Calculated properties

compound	space group	system	method	remark	result
PdIrLaSb2	P4/nmm	-	HSE06	-	computed VBM–CBM gap 0.00 eV
Ag2CaGe	Fm-3m	-	vdW-DF-C09	-	lowest Γ-point phonon frequency excluding acoustic modes (imaginary reported as negative) 92.39 cm-1
InCu2BaS4	I-42m	-	SevenNet-0 (machine-learned potential)	-	formation enthalpy -0.78 eV/atom
RhTa	Pmma	-	PBEsol	-	B0 260 GPa
chrome carbide	P4/mbm	(110) plane strained biaxially by +1%	OFR2	-	mean density of states in a window of roughly ±0.2 eV centred on EF 0.932 states/eV per atom; energy difference ΔE with respect to the unstrained lattice 2.652 meV atom⁻¹; average in-plane stress (tensile positive) 5.318 GPa
In5Br4I	C2/m	-	PET-MAD-S 1.6 (machine-learned potential)	-	B0 17 GPa
NiCo3	Pmmn	-	SevenNet-l3i5 (machine-learned potential)	-	mean atomic volume 10.8 Å³ per atom
TeSe2	R-3m	-	rev-vdW-DF2	-	computed VBM–CBM gap 0.00 eV
C6H15N3O7	P21	at 3 GPa	r2SCAN+D3(BJ)	-	computed Eg (direct) 4.258 eV
strontium tungstate	P2/c	uniaxially strained by +3% along [001], zero transverse strain	PBEsol	-	hole effective mass (harmonic mean over directions) 1.916 m_e; energy difference ΔE with respect to the unstrained lattice 6.737 meV atom⁻¹; σ (uniaxial, tension positive) 5.402 GPa
InTlSe	C2/m	(001) plane strained biaxially by +0.5%	r2SCAN	-	longest Tl bond length in the first coordination shell 3.460 angstrom
Sn3CuAgAu7	Imm2	-1.2% uniaxial strain parallel to [010]	MACE-MPA-0 (machine-learned potential)	-	energy difference ΔE with respect to the unstrained lattice 0.227 meV atom⁻¹; σ (uniaxial, tension positive) -0.314 GPa
C5H4N2O3Se2	P-1	fixed C5H4N2O3S2 cell	r2SCAN+D4	-	computed VBM–CBM gap 2.25 eV
Mo5VSi2	P-4m2	-	TM	-	mean density of states in a window of roughly ±0.2 eV centred on EF 0.493 states/eV per atom
Al2MoTi3	Cmmm	-	PET-MAD-S 1.6 (machine-learned potential)	-	isotropic shear modulus μ (Hill approximation) 57.16 GPa; Hill-averaged Young's modulus 148.9 GPa; ν_VRH 0.303; longitudinal sound velocity vl (polycrystalline) 6.303 km/s; polycrystalline transverse sound velocity 3.353 km/s; Debye characteristic temperature from elastic data 442.9 K
Ga2In3As3Sb2	I-4m2	-2.4% uniaxial strain parallel to [100]	HSE06	-	computed VBM–CBM gap 0.17 eV
PbSnGe2	Pmc21	-	SevenNet-0 (machine-learned potential)	-	mean atomic volume 32.0 Å³ per atom
AuNi2Pd4Co	P4mm	-	MACE-MPA-0 (machine-learned potential)	-	lowest Γ-point phonon frequency excluding acoustic modes (imaginary reported as negative) 55.58 cm-1
Mg8SSe7	P3m1	(0001)-plane biaxial strain: -4.5%, cell clamped out of plane	evGW0@r2SCAN	-	computed Eg (direct) 4.745 eV
PdSiSe3	C2/m	+2% uniaxial strain parallel to [100]	GW (G0W0 from r2SCAN)	-	computed Eg (direct) 2.325 eV
BST50	Fm-3m	-	rigid-ion Morse (force field)	-	mean atomic volume 12.5 Å³ per atom
Cu4AuRh	Pmmm	(001) plane strained biaxially by +1.5%	PBEsol	-	mean density of states in a window of roughly ±0.2 eV centred on EF 0.747 states/eV per atom; energy difference ΔE with respect to the unstrained lattice 3.086 meV atom⁻¹; average in-plane stress (tensile positive) 2.493 GPa
Zr2NiSi3	P63/mmc	-	revTPSS	-	mean density of states in a window of roughly ±0.4 eV centred on EF 0.412 states/eV per atom
Si2H2Cl4	P21/c	at 1 GPa	SevenNet-0+D3(BJ) (machine-learned potential)	without LO-TO splitting	top zone-centre optical mode 2072 cm-1